r2SCAN+rVV10 gives anatase-type SnO2 (equilibrium I41/amd lattice, parent anatase cell axes ordered so that a ≤ b) (remark: this method missed its lab check) a wavenumber of the soft transverse optical phonon polarised along a of 261 cm^-1, a wavenumber of the soft transverse optical phonon polarised along b of 261 cm^-1, a soft-mode frequency (E ∥ c) of 444 cm^-1, a relative weight of the soft mode in the phonon part of the permittivity (E ∥ a) of 0.61, a proportion of the ionic dielectric response along b arising from the soft phonon of 0.61 and a soft-mode share of the c-axis lattice permittivity of 1.